r2SCAN run on In3Ga9Al2 [Immm] finished: reflectivity for light of wavelength 450 nm = 88 %, reflectivity for light of wavelength 550 nm = 88 %, reflectivity for light of wavelength 633 nm = 87 %, reflectivity for light of wavelength 650 nm = 87 %